Simulation summary

Q: What does r²SCAN+SOC give for intermetallic TaNb6Zn (No. 200)?
A: The DOS within ~0.2 eV of E_F is 1.086 states/eV per atom.

Q: What does hybrid DFT (HSE06) give for intermetallic CaAuHg3 (No. 107)?
A: The DOS within ~0.2 eV of E_F is 0.383 states/eV per atom.

Q: What does r²SCAN+D3(BJ)-ATM give for YScCu2Ga2 (P-3m1) (at 9 GPa)?
A: The DOS within ~0.2 eV of E_F is 0.378 states/eV per atom.

Task: estimate the mBEEF result for intermetallic Ni2In3 (No. 164).
Answer: DOS within ~0.2 eV of E_F 0.313 states/eV per atom

Task: estimate the DFT (PBEsol) result for indium (No. 139).
Answer: DOS within ~0.2 eV of E_F 0.411 states/eV per atom, mean carrier speed at the Fermi energy 16.06 10⁵ m/s, arithmetic mean of the Voigt and Reuss shear moduli 7.78 GPa, VRH-averaged elastic modulus E 22.08 GPa, elastic constant C11 67.46 GPa and elastic constant C12 28.48 GPa
Measurements on In (I4/mmm) find a shear modulus of 3.8 GPa (tetragonal), a Young's modulus of 10.5 GPa (298 K), a C11 of 44.5 GPa (single crystal, 293 K) and a C12 of 39.5 GPa (single crystal, 293 K).

Q: What does DFT (PBEsol) give for Cu3Au-type Pt3Pb?
A: The DOS within ~0.2 eV of E_F is 0.303 states/eV per atom and the mean carrier speed at the Fermi energy is 2.964 10⁵ m/s.

Task: estimate the BEEF-vdW result for 1T-silicon ditelluride (+2% uniaxial strain along [11-20], other dimensions held) (remark: doubtful).
Answer: DOS within ~0.2 eV of E_F 0.479 states/eV per atom

Task: estimate the hybrid DFT (HSE06) result for intermetallic Mg6AgSn (No. 123) (remark: doubtful).
Answer: DOS within ~0.2 eV of E_F 0.365 states/eV per atom

Task: estimate the OFR2 result for intermetallic RuPt5 (No. 65).
Answer: DOS within ~0.2 eV of E_F 1.568 states/eV per atom

Task: estimate the DFT (PBEsol) result for intermetallic Ta2Co (No. 140) (+2% biaxial strain in the (110) plane) (remark: doubtful: the average over energy may be far from the value at the Fermi level itself, and can even change the other way).
Answer: DOS within ~0.2 eV of E_F 0.861 states/eV per atom

Task: estimate the DFT (r2SCAN) result for the zirconium aluminum oxide Zr6AlO (No. 148).
Answer: DOS within ~0.2 eV of E_F 0.814 states/eV per atom

Q: What does HSEsol give for TaTi3Si2Ge2 (Pmmm)?
A: The DOS within ~0.2 eV of E_F is 0.451 states/eV per atom.

Task: estimate the BEEF-vdW result for intermetallic ScIrCoGa (No. 216).
Answer: DOS within ~0.2 eV of E_F 0.319 states/eV per atom, mean carrier speed at the Fermi energy 2.974 10⁵ m/s, arithmetic mean of the Voigt and Reuss shear moduli 78.40 GPa, VRH-averaged elastic modulus E 203.0 GPa, elastic constant C11 247.7 GPa and elastic constant C12 123.6 GPa

Task: estimate the WC result for the zirconium gold germanide Zr4AuGe (No. 97).
Answer: DOS within ~0.2 eV of E_F 1.185 states/eV per atom

Task: estimate the DFT-LDA result for the magnesium aluminum boride MgAlB4 (No. 191).
Answer: DOS within ~0.2 eV of E_F 0.114 states/eV per atom

Q: What does hybrid DFT (HSE06) give for intermetallic La4Mg3Ga (No. 166) (+3% uniaxial strain along [1-100])?
A: The DOS within ~0.2 eV of E_F is 0.920 states/eV per atom, the E_strain is 4.877 meV atom⁻¹ and the longitudinal stress in uniaxial tension (+) or compression (−) is 1.653 GPa.

Q: What does DFT (PBEsol) give for molybdenum monoarsenide (No. 187) (-3% uniaxial strain along [0001])?
A: The DOS within ~0.2 eV of E_F is 0.509 states/eV per atom, the mean carrier speed at the Fermi energy is 4.971 10⁵ m/s, the direction-averaged Drude plasma frequency is 4.914 eV, the ω_p (basal plane) is 4.732 eV, the free-carrier plasma energy in the c direction is 5.258 eV and the (ρλ)_avg over directions is 11.84 10⁻¹⁶ Ω m².

Task: estimate the HSE03+SOC result for intermetallic NbRuIrCo (No. 47) (+1.6% biaxial strain in the (001) plane).
Answer: DOS within ~0.2 eV of E_F 0.532 states/eV per atom, mean carrier speed at the Fermi energy 5.220 10⁵ m/s, E_strain 11.06 meV atom⁻¹ and mean in-plane stress σ_∥ (positive = tensile) 7.831 GPa

Q: What does r²SCAN+SOC give for the scandium zinc antimonide ScZn2Sb (No. 139) (on the lattice of ScAu2Sb)?
A: The DOS within ~0.2 eV of E_F is 0.634 states/eV per atom and the mean carrier speed at the Fermi energy is 5.943 10⁵ m/s.

Q: What does WC give for LaAu2Zn2 (I4/mmm) (+1% uniaxial strain along [001])?
A: The DOS within ~0.2 eV of E_F is 0.568 states/eV per atom, the E_strain is 0.020 meV atom⁻¹ and the longitudinal stress in uniaxial tension (+) or compression (−) is 0.378 GPa.

Task: estimate the vdW-DF3-opt1 result for the zirconium nickel germanide ZrNiGe2 (No. 129).
Answer: DOS within ~0.2 eV of E_F 0.637 states/eV per atom

Task: estimate the DFT-LDA result for intermetallic Sr4MgAg (No. 123) (on the lattice of Ca4MgAg).
Answer: DOS within ~0.2 eV of E_F 0.825 states/eV per atom

Task: estimate the DFT (r2SCAN) result for intermetallic SrPb2Bi (No. 123) (+1.6% biaxial strain in the (110) plane, other dimensions held) (remark: doubtful).
Answer: DOS within ~0.2 eV of E_F 0.574 states/eV per atom

Q: What does r²SCAN+SOC give for LaLiAuAg (R3m)?
A: The DOS within ~0.2 eV of E_F is 0.753 states/eV per atom and the mean carrier speed at the Fermi energy is 2.853 10⁵ m/s.